{"compound": "AlSe", "space_group": "Immm", "method": "HISS", "atomic volume [Å³ per atom]": 19.8}
{"compound": "HfTiNbIn", "space_group": "P4mm", "method": "DFT-r2SCAN", "atomic volume [Å³ per atom]": 19.6}
{"compound": "Sr2YAgS4", "space_group": "P2/m", "system": "cell parameters taken from Sr2YAgSe4", "method": "DFT-HSE06", "calculated minimum direct band gap [eV]": 2.697}
{"compound": "LiGaSSe", "space_group": "R3m", "method": "rVV10", "calculated band gap [eV]": 0.00}
{"compound": "CaTiF6", "space_group": "Fm-3m", "system": "-1% strain applied along the [110] axis", "method": "N12", "average electronic part of the relative permittivity": 2.082, "static refractive index n(0) averaged over directions": 1.443}
{"compound": "SrLa2SnO6", "space_group": "R3", "method": "DFT-r2SCAN", "remark": "without LO-TO splitting", "highest phonon wavenumber at q = 0 (without LO–TO splitting) [cm^-1]": 599}
{"compound": "ScNbV4", "space_group": "F-43m", "method": "DFT-PBEsol", "remark": "doubtful: the cell is unstable against strain in DFT", "elastic constant C11 [GPa]": 115.2, "elastic constant C12 [GPa]": 172.5, "elastic constant C44 [GPa]": 10.14}
{"compound": "Hg2Zn3S3Te2", "space_group": "R3m", "system": "cell parameters taken from Cd2Zn3S3Te2", "method": "DFT-r2SCAN", "softest optical mode frequency at q = 0 (negative if unstable) [cm^-1]": 16.17}
{"compound": "GaBiTe2", "space_group": "R-3m", "method": "PET-OMat-S (machine-learned potential)", "formation energy [eV/atom]": -0.21}
{"compound": "TaNb2W3", "space_group": "Amm2", "method": "PET-OMAD-S (machine-learned potential)", "softest optical mode frequency at q = 0 (negative if unstable) [cm^-1]": 133.9}
{"compound": "Mn2AlB2 MAB phase", "space_group": "Cmmm", "system": "-1% uniaxial strain along [100]", "method": "PET-OMat-S (machine-learned potential)", "energy difference ΔE with respect to the unstrained lattice [meV per atom]": 1.110, "longitudinal stress in uniaxial tension (+) or compression (−) [GPa]": -3.993}
{"compound": "Ba2Ag2AsP", "space_group": "P-6m2", "method": "DFT-HSE06", "atomic volume [Å³ per atom]": 27.1}
{"compound": "Pd5Al", "space_group": "C2/m", "method": "DFT-r2SCAN", "Al-site bond length averaged over the 12 nearest neighbours [angstrom]": 2.741}
{"compound": "TaPd3Si2", "space_group": "P4/mmm", "method": "DFT-HSE06", "atomic volume [Å³ per atom]": 14.6}
{"compound": "RhPtO2", "space_group": "R-3m", "method": "r2SCAN+rVV10", "electronic density of states near the Fermi level (within about 0.4 eV) [states/eV per atom]": 0.147}
{"compound": "CoIrGe2", "space_group": "Pmn21", "method": "DFT-r2SCAN", "remark": "without LO-TO splitting", "highest phonon wavenumber at q = 0 (without LO–TO splitting) [cm^-1]": 285}
{"compound": "YRuPdSi2", "space_group": "I-4m2", "method": "PET-OMat-S (machine-learned potential)", "G_H [GPa]": 79.10, "aggregate Young's modulus Y (VRH) [GPa]": 200.4, "elastic constant C11 [GPa]": 236.3, "elastic constant C12 [GPa]": 110.8, "elastic constant C13 [GPa]": 89.84, "elastic constant C33 [GPa]": 236.1}
{"compound": "FePd2Pt", "space_group": "P4/mmm", "method": "SevenNet-l3i5 (machine-learned potential)", "ω_max(Γ) of the simulation cell [cm^-1]": 236.0, "ΔH_mix relative to FePt3 (Pm-3m) and FePd3 (Pm-3m) [meV per atom]": -4.106}
{"compound": "MAX-phase Ti2GeC", "method": "PET-OMat-S (machine-learned potential)", "formation energy [eV/atom]": -0.84}
{"compound": "Sr6PbO8", "space_group": "Fm-3m", "method": "rev-vdW-DF2", "calculated band gap [eV]": 1.64}
{"compound": "ScInZr2N4", "space_group": "Cmmm", "method": "rMS-RPBEl", "atomic volume [Å³ per atom]": 12.2}
{"compound": "CdZn2SeTe2", "space_group": "P2", "method": "PBEsol+U", "remark": "doubtful: the gap is so narrow that the bands may be crossed or inverted", "calculated band gap [eV]": 0.12}
{"compound": "foordite SnNb2O6", "system": "under biaxial strain of -4.5% in the (001) plane", "method": "DFT-r2SCAN", "distance from tin to the furthest atom in its first coordination sphere [angstrom]": 2.398, "strain component in the direction normal to (001) [%]": 3.958}
{"compound": "K2WO2F4", "space_group": "C2/m", "method": "r2SCAN+D3(BJ)-ATM", "ω_max(Γ) of the simulation cell [cm^-1]": 876.5}